1. iridium(IV) selenide (P-3m1, no. 164), +2.4% (0001) biaxial strain, out-of-plane dimension fixed: SCAN (remark: doubtful: it includes the strain energy of another functional's geometry) strain energy 12.67 meV per atom
2. PrCoGa (Pnma, no. 62): PBE E_f -0.39 eV/atom